Stillinger-Weber (force field) gives Hg₅S₃Se₂ (I-4m2, #119) (remark: without LO-TO splitting) an ω_max(Γ) of 344 cm⁻¹.

PBE+U predicts that BaSrCr₄O₈ (Immm, #71) has a cell volume per atom of 14.4 Å3/atom.

DFT-PBEsol gives TaVO₄ (P-42₁m, #113) (in the unit cell of TaNbO₄) a near-Fermi-level density of states (DOS, window half-width ≈ 0.4 eV) of 0.372 states/eV per atom and a spin polarization around the Fermi energy of 89.45 %.

DFT-PBEsol gives wurtzite MgTe a length of lattice vector a of 4.562 angstrom, a lattice parameter c of 7.415 angstrom, a mass density of 3.775 g/cm3 and an average nearest-neighbor distance of 2.788 angstrom. Experiment gives it a = 4.52, c = 7.33 Å (wurtzite) and a density of 3.86 g/cm³ (wurtzite, calculated (X-ray) density).

DFT-PBE gives SnSi4C5 (P3m1) an enthalpy of formation of 0.08 eV/atom.

PET-OMat-S (machine-learned potential) predicts that W2MoO9 (Cmmm) (+1.5% uniaxial strain along [010]) has a cell volume per atom of 15.7 Å3/atom.

DFT-PBE predicts that Mn₃PdN (P-4m2, #115) (remark: doubtful) has an enthalpy of formation of -0.28 eV/atom.

PET-OMAD-S (machine-learned potential) predicts that Ga₄PAs₃ (Pmm2, #25) has a cell volume per atom of 22.0 Å3/atom.

MACE-MPA-0 (machine-learned potential) predicts that TaNb₇N₈ (P2/m, #10) has a cell volume per atom of 11.1 Å3/atom.

DFT (LDA) gives MoSeS (P-3m1, #164) (+1.6% (0001) biaxial strain, out-of-plane dimension fixed) a calculated minimum direct energy gap of 0.589 eV.

DFT-PBE predicts that SiGe₅N₈ (Pm, #6) (remark: doubtful) has a reciprocal of the direction-averaged inverse hole effective mass of 8.630 m0.

GFN1-xTB (tight binding) predicts that Al₄PAs₃ (Pmm2, #25) ((001) in-plane biaxial strain of -1.6%) has a cell volume per atom of 21.2 Å3/atom.